MACE-MPA-0+D3(BJ) (machine-learned potential) run on ZrTiO₄ [#12], (100) surface, 10.3 Å thick finished: surface energy = 1.27 J m⁻²
r²SCAN+rVV10 run on HfSnO₄ [#65], (010) surface, 13.8 Å thick finished: surface energy = 1.54 J m⁻²
DFT (PBE) run on Pt₃Se₄Te₂ [#12], (100) surface, 6.7 Å thick finished: surface energy = 0.49 J m⁻²
DFT-LDA run on TaVC₂ [#123], (110) surface, 10.8 Å thick (remark: doubtful: it includes the strain energy of another functional's geometry) finished: surface energy = 1.84 J m⁻²
DFT (PBEsol) run on B2 NiAl, (110) surface, 10.2 Å thick (remark: doubtful: it includes the strain energy of another functional's geometry) finished: surface energy = 1.86 J m⁻²
SevenNet-l3i5 (machine-learned potential) run on Fe2P-type Pt2Ge [P-62m], (10-10) surface, 17.8 Å film finished: surface energy = 0.98 J m⁻²
PET-OMAD-S (machine-learned potential) run on RuCu [#166], (10-10) surface, 6.0 Å thick finished: surface energy = 2.36 J m⁻²
BLYP run on Cd₂HgS₂Se [#156], (11-20) surface, 4.3 Å thick (remark: doubtful: it includes the strain energy of another functional's geometry) finished: surface energy = 0.21 J m⁻²